Simulation summary

Calculations on a (100) slab of TaCo<sub>2</sub>Al<sub>5</sub> (space group I4/mmm) (7.8 Å thick film) with EAM (force field) yield a surface energy σ of 1.21 J m⁻².
Calculations on a (100) slab of TaNb<sub>3</sub>Mo (space group P-1) (10.3 Å thick film) with optPBE-vdW yield a work function of 3.96 eV.
With DFT-PBEsol, we obtain for a neutral Cu vacancy in Heusler TiCu2In (space group Fm-3m) (32-atom cell) a DOS within ~0.4 eV of E<sub>F</sub> of 0.523 states/eV per atom.
Calculations on a (010) slab of BaSrCrO<sub>4</sub> (space group P2<sub>1</sub>/m) (5.8 Å thick film) with DFT-r2SCAN yield a largest local magnetic moment (spin contribution) of 1.561 μB.
Calculations on a substitutional Pb impurity at the Fe site (site 2 of 2) in 6H-BaFeO<sub>3</sub> (on 1 of 6 sublattice sites) with DFT-HSE06 yield a DOS within ~0.4 eV of E<sub>F</sub> of 0.000 states/eV per atom, a M<sub>tot</sub> per cell of 18 μB and a largest local magnetic moment (spin contribution) of 4.018 μB.
With DFT-HSE06, we obtain for Nb<sub>2</sub>Al<sub>3</sub>Pt<sub>3</sub> (space group Pmmn) a ΔE<sub>f</sub> of -0.68 eV atom⁻¹.
Calculations on cubic BaNbO<sub>3</sub> with PBEsol+DMFT yield a largest screened d-shell local moment in the paramagnetic phase of 0.202 μB and a largest unscreened (instantaneous) d-shell local moment of 1.488 μB.
Calculations on a (010) slab of HfZrO<sub>4</sub> (space group Pc) (5.0 Å thick film) with PBE0@PBE yield an electron affinity (EA) of 2.84 eV.
Calculations on a (100) slab of RbCuO<sub>2</sub> (space group Cmcm) (4.9 Å thick film) with DFT-HSE06 yield an electron affinity (EA) of 1.11 eV.
With MACE-MPA-0 (machine-learned potential), we obtain for Y8Cu5AuZn2 (space group I4/mmm) a ΔE<sub>f</sub> of -0.35 eV atom⁻¹.
Calculations on a (11-20) slab of BaGeAs (space group P-6m2) (18.3 Å thick film) with DFT-PBEsol yield a DOS within ~0.2 eV of E<sub>F</sub> of 0.297 states/eV per atom.
Calculations on a (100) slab of CaAuGa (space group Imm2) (9.0 Å thick film) with DFT-PBEsol yield a work function of 3.62 eV.
With DFT-HSE06, we obtain for a neutral S vacancy (site 1 of 3) in W<sub>3</sub>MoS<sub>3</sub>Te<sub>5</sub> (space group P1) (supercell of 24 atoms) a calculated maximum gap around the Fermi energy of 0.622 eV and a calculated occupied-unoccupied gap of 0.622 eV.
Calculations on In<sub>4</sub>Sn<sub>5</sub> (space group C2/m) with N12 (remark: doubtful: it includes the strain energy of another functional's geometry) yield a ΔE<sub>f</sub> of -0.07 eV atom⁻¹.
With DFT-PBEsol, we obtain for ScZrPSe (space group R3m) a θ<sub>D</sub> from the mean sound velocity of 415.6 K.
With SCAN+rVV10, we obtain for a substitutional Pb impurity at the Ga site in In<sub>3</sub>GaN<sub>4</sub> (space group P-4m2) (on 1 of 8 sublattice sites) (remark: doubtful: it includes the strain energy of another functional's geometry) a substitutional energy of 2.82 eV.